Computed values

Compound & Symmetry & Theory & CBM effective mass [m0] \\
\hline
trigonal Li$_{2}$ZrF$_{6}$ & - & DFT (r2SCAN) & 9.70 \\
Sn$_{2}$ClF$_{3}$ & P2$_{1}$3, cubic & DFT (r2SCAN) & 1.30 \\
FrBaSbS$_{4}$ & P2$_{1}$/m, monoclinic & r2SCAN+rVV10 & 0.76 \\
PtBr & R$\bar{3}$m, rhombohedral & r2SCAN+rVV10 & 0.65 \\
CdZn$_{4}$O$_{5}$ & I$\bar{4}$m2, tetragonal & DFT (r2SCAN) & 0.16 \\
MnIn$_{2}$VCl$_{6}$ & P$\bar{1}$, triclinic & r2SCAN+U & 0.88 \\
NaAg$_{2}$F$_{3}$ & Pmmn, orthorhombic & DFT (r2SCAN) & 0.52 \\
MnHPO$_{3}$ & P2$_{1}$/c, monoclinic & r2SCAN+U & 5.30 \\
CeCdPN & R$\bar{3}$m, rhombohedral & DFT (r2SCAN) & 3.50 \\
K2Li2TeSe & P4mm & r2SCAN+rVV10 & 0.31 \\
LiYI4 & C2/m & r2SCAN+rVV10 & 1.00 \\
AgMn$_{2}$InS$_{4}$ & I$\bar{4}$2m, tetragonal & DFT (r2SCAN) & 0.35 \\
C$_{8}$H$_{14}$O$_{10}$S$_{2}$ & P2$_{1}$, monoclinic & r2SCAN+rVV10 & 5.00 \\
LaOsO$_{5}$ & C2/c, monoclinic & DFT (r2SCAN) & 2.30 \\
FeTi(PO$_{4}$)$_{2}$ & P2$_{1}$/m, monoclinic & r2SCAN+U & 11.00 \\
Br2 Se2 U1 & C2/m, #12 & r2SCAN+rVV10 & 12.00 \\
Tm10S19 & P42/n & DFT (r2SCAN) & 0.38 \\
LaAu$_{3}$Sc$_{4}$O$_{12}$ & Im$\bar{3}$, cubic & DFT (r2SCAN) & 1.40 \\
Li2AgBr2Cl & Cmc21 & r2SCAN+rVV10 & 0.44 \\
Cs$_{2}$LaAcO$_{4}$ & P2/m, monoclinic & DFT (r2SCAN) & 0.57 \\
SiP & P$\bar{3}$m1, trigonal & r2SCAN+rVV10 & 0.39 \\
CaGaO$_{2}$Br & C2/m, monoclinic & DFT (r2SCAN) & 0.39 \\
RbVP$_{2}$S$_{7}$ & C2, monoclinic & r2SCAN+rVV10 & 11.00 \\
RbIO$_{2}$F$_{2}$ & Pca2$_{1}$, orthorhombic & DFT (r2SCAN) & 1.60 \\